Calculated properties

r2SCAN predicts that B4 MgO has an energy relative to the rock-salt phase of 113.9 meV per atom.

LDA (VWN) predicts that PbSe in #139 (remark: doubtful: it includes the strain energy of another functional's geometry) has an energy relative to the rock-salt phase of 1.09 meV per atom.